We ran DFT-PBE on C incorporated on the B sublattice (C(B)) in orthorhombic FeCoB (Fmmm, no. 69) (8.33% C doping) and found that its mean density of states in a window of roughly ±0.4 eV centred on EF is 0.866 states/eV per atom, its spin polarization P close to the Fermi level is -33.21 %, its total magnetization of the cell is 35.46 Bohr magnetons and its largest local magnetic moment (spin contribution) is 1.987 Bohr magnetons. We ran DFT-PBE on a neutral S vacancy (next to 1 Li and 3 Zr) in LiCuZr4S8 (I-4m2) (28-atom cell) (remark: doubtful: the average over energy may be far from the value at the Fermi level itself, and can even change the other way) and found that its mean density of states in a window of roughly ±0.4 eV centred on EF is 0.444 states/eV per atom. We ran rSCAN on IrPdSi2 (Pmm2) and found that its mean density of states in a window of roughly ±0.4 eV centred on EF is 0.282 states/eV per atom. We ran DFT-PBEsol on a neutral H interstitial defect (H(i)) in tetragonal TiMoPd2Si4 (P4/mmm, no. 123) (supercell size: 32 atoms) and found that its mean density of states in a window of roughly ±0.4 eV centred on EF is 0.466 states/eV per atom. When Ni7Ag (Fm-3m) is calculated with DFT-PBEsol, the mean density of states in a window of roughly ±0.4 eV centred on EF is 1.553 states/eV per atom, the spin polarization P close to the Fermi level is -57.82 % and the largest local magnetic moment (spin contribution) is 0.602 Bohr magnetons. We ran DFT-r2SCAN on a neutral missing Zr atom (v(Zr)) in rhombohedral ZrTiN2 (R-3m, no. 166) (supercell size: 32 atoms) and found that its mean density of states in a window of roughly ±0.4 eV centred on EF is 0.313 states/eV per atom. We ran DFT-PBE on rhombohedral ZrTiC2 (R-3m, no. 166) and found that its mean density of states in a window of roughly ±0.4 eV centred on EF is 0.164 states/eV per atom. We ran DFT-PBEsol on WMo (Cmmm) (remark: doubtful) and found that its mean density of states in a window of roughly ±0.4 eV centred on EF is 0.553 states/eV per atom. When Pb substituting for Hf in AlB2-type HfB2 (P6/mmm) (25% Pb) is calculated with DFT-PBE, the mean density of states in a window of roughly ±0.4 eV centred on EF is 0.153 states/eV per atom. We ran r2SCAN+SOC on Sb incorporated on the Ge sublattice (Sb(Ge)) in orthorhombic Si4C3Ge (Amm2, no. 38) (substitution level 1/4) and found that its mean density of states in a window of roughly ±0.4 eV centred on EF is 0.088 states/eV per atom. When Mo (Im-3m) is calculated with rev-vdW-DF2, the mean density of states in a window of roughly ±0.4 eV centred on EF is 0.693 states/eV per atom. When a neutral Lu interstitial (Lu(i)) in tetragonal LuTe2 (P4/nmm, no. 129) (supercell size: 24 atoms) is calculated with DFT-PBE, the mean density of states in a window of roughly ±0.4 eV centred on EF is 0.341 states/eV per atom. When Mg incorporated on the Al sublattice (Mg(Al)) (next to 2 N) in orthorhombic In2Al2N3P (Pmm2, no. 25) (substitution level 1/8) is calculated with DFT-PBEsol, the mean density of states in a window of roughly ±0.4 eV centred on EF is 0.099 states/eV per atom. When silicon-II is calculated with DFT-PBE, the mean density of states in a window of roughly ±0.4 eV centred on EF is 0.327 states/eV per atom. When Au incorporated on the Pd sublattice (Au(Pd)) (next to 5 Pd and 5 Ti) in tetragonal Ti3Pd5 (P4/mmm, no. 123) (substitution level 1/20) is calculated with PW91, the mean density of states in a window of roughly ±0.4 eV centred on EF is 0.810 states/eV per atom. We ran SCAN on rhombohedral PbCSi6 (R3m, no. 160) and found that its mean density of states in a window of roughly ±0.4 eV centred on EF is 0.176 states/eV per atom. When a neutral missing Ti atom (v(Ti)) in hexagonal Ti2InC (P63/mmc, no. 194) (supercell size: 32 atoms) is calculated with DFT-PBE, the mean density of states in a window of roughly ±0.4 eV centred on EF is 0.501 states/eV per atom. We ran PW91 on monoclinic In4BAs2Sb3 (Cm, no. 8) and found that its mean density of states in a window of roughly ±0.4 eV centred on EF is 0.095 states/eV per atom. We ran DFT-PBE on trigonal Zr2AlRu3 (P-3m1, no. 164) and found that its mean density of states in a window of roughly ±0.4 eV centred on EF is 0.373 states/eV per atom. When a neutral Sn vacancy (3-fold site) in Sn2CGe (R3m) (28-atom cell) is calculated with DFT-r2SCAN, the mean density of states in a window of roughly ±0.4 eV centred on EF is 0.270 states/eV per atom. When Nb4W2TaMo3 (Amm2) is calculated with DFT-r2SCAN, the mean density of states in a window of roughly ±0.4 eV centred on EF is 0.669 states/eV per atom and the ΔE_mix vs. Fmm2 Nb2WMo2 and Fmm2 Nb2WTa2 is -29.3 meV atom⁻¹. We ran DFT-PBE on tetragonal SrBaNb2O6 (P4/mmm, no. 123) and found that its mean density of states in a window of roughly ±0.4 eV centred on EF is 0.235 states/eV per atom. When a neutral O interstitial defect (O(i)) in hexagonal molybdenum mononitride (P63/mmc, no. 194) (supercell size: 32 atoms) is calculated with DFT-PBEsol, the mean density of states in a window of roughly ±0.4 eV centred on EF is 0.362 states/eV per atom. We ran DFT-r2SCAN on neutral C on the Si site (C(Si)) in rhombohedral TaSiC2 (R3m, no. 160) (supercell size: 28 atoms) and found that its mean density of states in a window of roughly ±0.4 eV centred on EF is 0.344 states/eV per atom.